Simulation summary

compound, symmetry, system, functional, remark, cell volume per atom [A^3/atom]
Ag6Cu, R-3, -, LDA, -, 15.5
MgFePd6, I4mm, -, r2SCAN, -, 14.8
Sr3Sc2O6, I4/mmm, -, WC, -, 14.8
MgMoF6, P-31c, -, CHGNet 0.3.0 (machine-learned potential), -, 13.9
BaSr2Hg4, Immm, -, HSE06, -, 33.9
Nb5Mo4, P-3m1, -, r2SCAN, -, 16.8
Ru2CuAl6, C2/c, uniaxial strain ∥ [010]: -0.5%, r2SCAN, -, 16.4
Pd4CuIn5, P3m1, ε_biax = -2% in the (0001) plane, PBEsol, -, 17.8
gallium vanadate (GaVO4), I4_1/amd, -, PET-MAD-S 1.6+D3(BJ) (machine-learned potential), -, 11.4
Sn3HfSSe7, Cm, -0.5% uniaxial strain along [010], rVV10, -, 26.5
MnNi2, Cmcm, -, MEAM (force field), not the ground state, 11.5
La2Pt4InSi3, P-4m2, ε_biax = +2% in the (001) plane, MACE-MPA-0 (machine-learned potential), -, 20.1